DFT results

HSE06 with spin-orbit coupling run on MgPdSe (F-43m) finished: band gap by HSE06 with spin-orbit coupling = 0.00 eV, inversion energy by HSE06 (negative if inverted) = -1.83 eV
HSE06 run on MgSn2O5 (Cmcm) finished: calculated least direct gap = 3.83 eV, density = 5.49 g/cm³, energy above competing phases = 46 meV/atom
PBEsol run on CaSc2O3F (Cmcm) finished: bulk modulus = 135 GPa
r2SCAN run on Lu2Mn3O7 (Pnnm) finished: shear modulus = 63 GPa, Young's modulus = 167 GPa
r2SCAN run on Nb3Fe3Si2 (R-3m) finished: shear modulus = 102 GPa, Young's modulus = 257 GPa
HSE06 run on Sr3MgHfN4 (Pnna) finished: calculated least direct gap = 2.60 eV, calculated band gap with spin-orbit coupling = 2.60 eV
r2SCAN0 run on CeMg16Si7O32 (P-43m) finished: calculated band gap = 5.7 eV
r2SCAN+rVV10 run on RaCd2As2 (P-3m1) finished: formation energy = -0.7 eV per atom
r2SCAN+rVV10 run on Tl4Y7UCl28 (P1) finished: formation energy = -2.4 eV per atom
HSE06+TS (on r2SCAN+rVV10's structures) run on ScAl2Se4 (P-3m1), scheme: MBD-FI, parts: layers finished: exfoliation energy in HSE06+TS = 21.8 meV/Å²
PBEsol run on Fe8Co16Sn7B (Fm-3m) finished: formation energy = 0.0 eV per atom
r2SCAN run on CsRuIr3As4 (Pma2) finished: shear modulus = 22 GPa, Young's modulus = 55 GPa
optB86b-vdW run on Ru11TcO47Br (P1) finished: formation energy = -0.8 eV per atom
HSE06 run on Sc5AsS6 (P-1) finished: calculated least direct gap = 1.32 eV, calculated band gap with spin-orbit coupling = 1.15 eV
r2SCAN+rVV10 run on Cu3Ge5P6 (I-43m) finished: calculated band gap = 0.8 eV
r2SCAN run on FeB3 (C2/m) finished: shear modulus = 151 GPa, Young's modulus = 379 GPa
r2SCAN+rVV10 run on Zn4GeTe5 (I-4), (310) surface finished: surface energy = 0.4 J/m²
r2SCAN+rVV10 run on Cs3Ga13As10 (R-3) finished: density = 5.42 g/cm³, energy above competing phases = 28 meV/atom, cohesive energy = 3.20 eV/atom
r2SCAN+rVV10 run on barium diselenide (Pa-3), (201) surface finished: surface energy = 0.4 J/m²
r2SCAN run on Hf5TaC4 (C2/m), (001) surface finished: surface energy = 2.2 J/m²
r2SCAN run on TlBa6Lu2Ta3O18 (C2/m) finished: density = 8.24 g/cm³, energy above competing phases = -1 meV/atom, cohesive energy = 6.45 eV/atom
r2SCAN run on BaAuAs (P6_3/mmc), (11-24) surface finished: surface energy = 0.6 J/m²
r2SCAN run on K2MgBr4 (I4/mmm) finished: electronic permittivity by r2SCAN = 2.75
a search for hops corrected in HSE06 (with a learned potential, which alone relaxed some or all structures) run on LaDyAl2O6 (Pmn2_1), ion: H, by: interstitial, directions: 3 finished: migration barrier for interstitial H in all three directions, by HSE06 = 0.70 eV